{"compound": "thermal Mo3Si ALD on Si-terminated Mo3Si(110) with Mo(N(CH3)2)4 as the molybdenum precursor and SiH2Cl2 as the subsequent co-reactant", "system": "doses: 10 Pa for 2 s then 100 Pa for 10 s, with 5 s purges", "method": "a mean-field microkinetic model on rev-vdW-DF2 (worse than guessing on published processes)", "remark": "this model missed its lab check; growth from the precursor alone may be false; the model has no sink for the precursor's carbon, so any that stays limits growth; some by-products' volatility is assumed; saturation is unsure, as dense layers rebuild the surface; no growth of Mo3Si, with solid C favoured; that may be false, as this functional puts deposition too far uphill; the precursor alone deposits more if its residues can form a compound; not yet steady", "net Mo atom uptake per ALD cycle at 100 °C [atoms/nm²]": 0.043, "net Si atom uptake per ALD cycle at 100 °C [atoms/nm²]": 0.086}
{"compound": "an extra Cu atom in organosilicate glass (SiCOH) with one methyl group to three Si", "system": "charge +1, Fermi level at mid-gap, mean over cells' lowest sites", "method": "HSE06 on r²SCAN geometries", "remark": "not checked against measurements; the glass is a bond-switching model", "solution energy (atomic Cu reference) [eV]": -1.44}
{"compound": "Si3Ge (P-4m2) at a substitutional In doping level of 1.5×10²¹/cm³ (12.5% of Ge positions)", "system": "ordered alloy, periodic array of neutral dopants, at the undoped r2SCAN lattice, no spin-orbit coupling", "method": "LAK on r²SCAN geometries", "remark": "not checked against measurements", "ratio of free-hole concentration to dopant concentration": 1}
{"compound": "bare ruthenium(0001)", "system": "reaction [C4H10O3P]H* + Hf(NEtMe)4 → [C4H10O3P]Hf(NEtMe)3* + HNEtMe (Hf(NEtMe)4 = tetrakis(ethylmethylamido)hafnium) at a full inhibitor layer of butylphosphonic acid (bound by BuPO3H2 → PC4H10O3* + ½ H2; 5.7 per nm²), less one molecule per cell,, 1.57 nm² cell", "method": "rev-vdW-DF2//r²SCAN+rVV10", "remark": "not checked against measurements; a chelated product may be lower; a product has no bond to the surface, and might desorb; the reference layer relaxed to a lower form", "reaction energy from the separated reactants to the adsorbed products [eV]": -1.39}
{"compound": "CH3CN adsorbed on Ni/Si-terminated NiSi(111)", "method": "optB88-vdW//rev-vdW-DF2", "remark": "the same calculation in rev-vdW-DF2 missed its lab check on binding energies", "adsorption Gibbs free energy ΔG_ads(T, p) at T = 200 °C and p = 10 Pa, harmonic approximation [eV]": -0.48, "adsorption Gibbs free energy ΔG_ads(T, p) at T = 300 °C and p = 10 Pa, harmonic approximation [eV]": -0.21, "adsorption Gibbs free energy ΔG_ads(T, p) at T = 400 °C and p = 10 Pa, harmonic approximation [eV]": 0.07}
{"compound": "gaseous BrCN", "system": "name: cyanogen bromide", "method": "CCSD(T)//ωB97X-D3(BJ)", "ionization energy without geometry relaxation [eV]": 11.92, "adiabatic ionisation energy [eV]": 11.80}
{"compound": "bixbyite indium oxide", "space_group": "Ia-3", "system": "nitrogen atom occupying an oxygen lattice site (N_O), charge +3, 2 unpaired electrons, N relaxed off the site, no free-carrier scattering, 1e20 defects/cm³", "method": "r²SCAN + T-matrix and Boltzmann transport", "remark": "this method missed its lab check on dopants that give free carriers; the defect's scattering is probably a little low; leaves out scattering by the defect's spin or reorientation; rough, as an atom is too loosely held to be harmonic", "mean phonon-defect scattering rate τ⁻¹ at 0.5 THz from the force-constant perturbation VK alone [ns⁻¹]": 0.63, "mean phonon-defect scattering rate τ⁻¹ at 1 THz from the force-constant perturbation VK alone [ns⁻¹]": 19, "mean phonon-defect scattering rate τ⁻¹ at 1.5 THz from the force-constant perturbation VK alone [ns⁻¹]": 140, "mean phonon-defect scattering rate τ⁻¹ at 2 THz from the force-constant perturbation VK alone [ns⁻¹]": 76, "mean phonon-defect scattering rate τ⁻¹ at 3 THz from the force-constant perturbation VK alone [ns⁻¹]": 110, "mean phonon-defect scattering rate τ⁻¹ at 4 THz from the force-constant perturbation VK alone [ns⁻¹]": 110}
{"compound": "gas-phase ion-pair formation e⁻ + Mg(tBu)Cl → Mg(tBu)⁺ + Cl⁻ + e⁻", "method": "PBE0-D3(BJ)//ωB97X-D3(BJ)", "remark": "not checked against measurements", "thermodynamic energy threshold E_thr at 0 K [eV]": 7.40}
{"compound": "germanium dangling bond backed by three germanium atoms near the interface between nitrided GeO2 and (001) germanium", "system": "0.9 Å into the Ge from interface 1", "method": "HSE", "remark": "one site in one model", "spin-only total magnetic moment of the supercell, charge state +1 [μB]": 0.00, "d_min of the Ge atom (bond to Ge, q = +1) [Å]": 2.398, "q_IAO(Ge), charge state +1 [e]": 0.20}
{"compound": "wurtzite Al0.67Sc0.33N doped with Ge (12.5% of cation sites), charge-compensated by cation vacancies (4.17% of cation sites)", "system": "stress-free, one quasi-random Al24Sc16Ge6N48 cell, single domain", "method": "r²SCAN+rVV10", "remark": "not checked against measurements", "elastic tensor component C11 [GPa]": 275, "elastic tensor component C12 [GPa]": 135, "elastic tensor component C13 [GPa]": 111, "elastic tensor component C33 [GPa]": 209, "elastic tensor component C44 [GPa]": 90}
{"compound": "single H atom trapped in an O vacancy in amorphous InGaZnO4, cooled at 270 K/ps", "system": "mean over sites", "method": "HSE", "remark": "a learned potential made the glass; not checked against measurements", "ΔE per H for filling the vacancy from H2(g), q = 0 (empty) → +1 (filled), EF = E_CBM (negative = favorable) [eV]": -0.39, "ΔE per H for filling the vacancy from H2(g), q = +2 (empty) → +1 (filled), EF = E_CBM (negative = favorable) [eV]": -0.60}
{"compound": "bare RuAl(110)", "system": "I atom (bonded to 2 Ru and Al of the surface) of reacted TiI4 (split into I3Ti (on Al and Ru) and I (on Al and Ru)), coverage 1.00 per nm²", "method": "RPBE ΔSCF on r²SCAN+rVV10 geometries", "remark": "not checked against measurements; other products may be lower", "core-level I 3d5/2 binding-energy shift (relative to I bonded to Ti in gaseous titanium tetraiodide, after adding the adsorbate-free surface's work function) [eV]": -1.80}
{"compound": "rutile SnO2", "space_group": "P42/mnm", "system": "vacancy of Sn next to interstitial H, charge -2, spin 1/2, about C1 symmetry, nucleus: Sn with 6 O at 2.02 to 2.07 Å, 2.07 Å from the atom with the most spin", "method": "PBEsol on HSE06 geometries", "Voronoi spin population of the atom [electrons]": -0.006}
{"compound": "gaseous Ru(iPrCp)⁻", "system": "triplet, anion of: (isopropylcyclopentadienyl)ruthenium", "method": "PBE0-D3(BJ)//ωB97X-D3(BJ)", "remark": "the singlet is spin-contaminated, so the true gap is probably about twice this; a ground state's spin is unsure", "S–T gap E_singlet − E_triplet (without ZPVE) [eV]": 0.23}
{"compound": "bare monoclinic HfO2(-111)", "system": "ordered monolayer of the carboxylic acid C9H18O2 (R-COOH → RCOO* + H*, R = octyl, H* on a surface anion)", "method": "optB88-vdW on rev-vdW-DF2 geometries", "remark": "not checked against measurements; a small difference, which magnifies errors", "differential reaction energy per molecule from 2.29 to 4.58 molecules/nm² (negative = favorable) [eV]": -2.5}
{"compound": "appearance of Cl⁺ from gaseous SnCl2Br under electron impact (co-products: SnClBr + 2 e⁻)", "method": "CCSD(T)//ωB97X-D3(BJ)", "remark": "not checked against measurements", "thermodynamic energy threshold E_thr at 0 K [eV]": 14.72}
{"compound": "B-Nb2O5", "space_group": "C2/c", "system": "interstitial Ti, with the pure elements as reservoirs", "method": "r²SCAN with HSE06 band edges", "remark": "a lower state may be missing; not checked against measurements", "E_form (EF at midgap) [eV]": -8.02, "favoured charge state with the Fermi energy at the middle of the band gap [e]": 4}
{"compound": "bare TiN(100) slab", "system": "reaction [C5H7O2]* + Ru(tmm)(CO)3 → [C5H7O2]Ru(tmm)(CO)2* + CO (Ru(tmm)(CO)3 = tricarbonyl(trimethylenemethane)ruthenium) at a full inhibitor layer of acetylacetone (enol) (bound by Hacac → C5H7O2* + ½ H2; 3.4 per nm²), 1.78 nm² cell, gas at 10 Pa", "method": "transition-state theory on rev-vdW-DF2//r²SCAN+rVV10", "remark": "not checked against measurements; from a constrained structure, not a true saddle; its electronic state is in doubt; the final products' energy is unknown; with estimated vibrations", "log10 of the net rate per site in s⁻¹ at 150 °C, for this reaction in the absence of competing ones": -61.8, "log10 of the net rate per site in s⁻¹ at 250 °C, for this reaction in the absence of competing ones": -50.5, "log10 of the net rate per site in s⁻¹ at 350 °C, for this reaction in the absence of competing ones": -42.7}
{"compound": "gaseous Co(CO)(NO)(N2)", "system": "name: carbonyl(dinitrogen)(nitrosyl)cobalt", "method": "ωB97M-V//ωB97X-D3(BJ)", "remark": "not checked against measurements; the double hybrid and the other functionals disagree; spin-contaminated", "electron affinity E(optimized neutral) − E(optimized anion) [eV]": 1.20, "first VDE of the corresponding monoanion [eV]": 1.56}
{"compound": "β-Si3N4(0001) with 6.0 OH and 6.0 NH per nm², carrying the product of O-H* + MoO2(acac)2 → O-MoO2(acac)* + Hacac", "system": "reaction MoO2(acac)* + H2 → MoHO2* + Hacac, 1.50 nm² cell", "method": "ωB97M-V//r²SCAN+rVV10", "remark": "not checked against measurements; the slab has a lower form", "activation barrier relative to the adsorbed state [eV]": 1.40, "transition-state energy relative to the separated reactants [eV]": 1.36, "reaction energy from the separated reactants to the adsorbed products [eV]": 0.88, "E(separated products) − E(separated reactants) [eV]": 1.71, "desorption energy of the gaseous by-product [eV]": 0.83}
{"compound": "[MnF4(H2O)2]2- (solvent: water)", "system": "octahedral, sextet", "method": "ωB97M-V/SMD//B3LYP-D4 with 12 explicit outer waters", "net intrinsic atomic orbital charge of the outer-sphere water molecules [e]": -0.51}
{"compound": "germanium", "space_group": "Fd-3m", "system": "substitutional S solute on the Ge site at a coherent (111) twin boundary, charge 0", "method": "HSE06 on r²SCAN geometries (VASP)", "remark": "not checked against measurements; a lower structure may be missing", "E_seg at the site nearest the fault plane, negative for binding [eV]": -0.176}
{"compound": "amorphous In-Ga-Zn-O (In:Ga:Zn = 3:1:2)", "system": "O atom (neighbours Ga at 1.84 Å (which has 4 O), Zn at 2.04 Å (5 O), In at 2.15 Å (6 O), In at 2.39 Å (5 O); 2.96 Å from the defect) at an O vacancy (charge +1; the missing O was bonded to 3 In; nearest metals In at 2.0 Å, In at 2.0 Å, In at 2.2 Å, Ga at 3.5 Å and Zn at 3.7 Å)", "method": "HSE06 on r²SCAN geometries", "remark": "a learned potential made the glass; this form is never the stable one in HSE06", "s-orbital spin population in the atom's PAW sphere [electrons]": 0.005, "p-orbital spin population in the atom's PAW sphere [electrons]": 0.039}
{"compound": "clean (110) surface of molybdenum", "system": "C atom (bonded to H and 2 C, and to 2 Mo of the surface) of intact adsorbed hexafluoroacetylacetone (enol), coverage 0.89 per nm²", "method": "r²SCAN on r²SCAN+rVV10 geometries", "initial-state Bader charge of C (no core hole) [e]": -0.27, "Bader charge on C in the core-hole state, including the charge of the hole [e]": -1.20, "ΔN_Bader of the adsorbate (core-hole state minus ground state, overestimates charge transfer)": 0.81}
{"compound": "gaseous ReI2⁻", "system": "quintet, anion of: rhenium diiodide", "method": "ωB97X-D3(BJ)", "zero-point energy [eV]": 0.029}
{"compound": "intermetallic Pd5Bi2", "space_group": "C2/m", "system": "r2SCAN structure, axes b < c < a", "method": "r²SCAN + Boltzmann transport with a constant mean free path", "remark": "this method missed its lab check; the bands' parts of the mean Hall coefficient nearly cancel, so unequal scattering could change even its sign", "direction-averaged initial slope dρ_H/dB of the ordinary Hall resistivity at 295 K (negative if electron-like) [×10⁻¹⁰ m³/C]": 0.297}
{"compound": "gaseous FeBr2(CO)4", "system": "name: dibromotetracarbonyliron", "method": "binary-encounter-Bethe (BEB) theory on Hartree-Fock orbitals with an ωB97M-V threshold", "remark": "not checked against measurements; Hartree-Fock's electronic state may differ from DFT's", "total electron-impact ionization cross section Q_ion(10 eV) [Å²]": 0.744, "total electron-impact ionization cross section Q_ion(12 eV) [Å²]": 2.40, "total electron-impact ionization cross section Q_ion(15 eV) [Å²]": 5.05, "total electron-impact ionization cross section Q_ion(20 eV) [Å²]": 8.61, "total electron-impact ionization cross section Q_ion(30 eV) [Å²]": 14.7, "total electron-impact ionization cross section Q_ion(50 eV) [Å²]": 20.0}
{"compound": "amorphous SiO2 film surface with an areal OH density of 4.1/nm²", "system": "HfCl4 adsorbed on a full inhibitor layer of 1,2,4-triazole (bound by triazole + OH* → C2H2N3* + H2O; 3.4 per nm²), 1.45 nm² cell, gas at 10 Pa", "method": "transition-state theory on rev-vdW-DF2//r²SCAN+rVV10", "remark": "not checked against measurements; one patch of a glass that a learned potential made; the slab has a lower form; with estimated vibrations", "log10 of the fractional coverage of physisorbed or chemisorbed intact molecules in equilibrium with the gas at 250 °C, not counting reactions": -0.9}
{"compound": "reaction Ni(EtCp)2* + H* → Ni(EtCp)* + EtCpH* on Si-terminated NiSi2(111)", "system": "EtCpH: 1-ethylcyclopentadiene", "method": "harmonic transition-state theory on RPBE//rev-vdW-DF2", "remark": "the path may rise further; only an estimate, as no saddle converged", "lg(kf/s⁻¹) at 200 °C, site-normalised, unit coverages": 1.6, "lg(kf/s⁻¹) at 300 °C, site-normalised, unit coverages": 3.7, "lg(kf/s⁻¹) at 400 °C, site-normalised, unit coverages": 5.2, "log10 of the site-normalized backward rate constant in s⁻¹ at unit coverages, 300 °C": -7.6}
{"compound": "Hf0.5Zr0.5O2:Dy (18.8 cat%) in the monoclinic P21/c phase with compensating V_O on 4.69% of sites", "system": "stress-free, one quasi-random Hf13Zr13Dy6O61 cell", "method": "r²SCAN+rVV10", "remark": "not checked against measurements; the polar phase is strongly distorted; a more distorted form of the stress-free polar phase is lower", "energy relative to the polar orthorhombic Pca2_1 phase [meV per formula unit]": -5.5}
{"compound": "amorphous Al2O3 with 7.2 OH per nm²", "system": "reaction [C2H3O2]* + MoF6 → F* + [C2H3O2]MoF5* at a full inhibitor layer of acetic acid (bound by AcOH + OH* → C2H3O2* + H2O; 5.4 per nm²), 1.11 nm² cell, gas at 10 Pa", "method": "transition-state theory on optB88-vdW//r²SCAN+rVV10", "remark": "not checked against measurements; from a constrained structure, not a true saddle; one patch of a glass that a learned potential made; other bonds change too; the constraint may raise the top; the product can fall back, so it assumes a further step that takes 1 s; the reference layer relaxed to a lower form; the slab has a lower form; with estimated vibrations", "log10 of the net rate per site in s⁻¹ at 250 °C, for this reaction in the absence of competing ones": -26.3, "log10 of the net rate per site in s⁻¹ at 400 °C, for this reaction in the absence of competing ones": -23.6, "log10 of the net rate per site in s⁻¹ at 550 °C, for this reaction in the absence of competing ones": -21.9}
{"compound": "appearance of Cl⁺ from gaseous SiF2Cl2 under electron impact (co-products: SiF2Cl + 2 e⁻)", "method": "PBE0-D3(BJ)//ωB97X-D3(BJ)", "remark": "not checked against measurements", "thermodynamic energy threshold E_thr at 0 K [eV]": 17.78}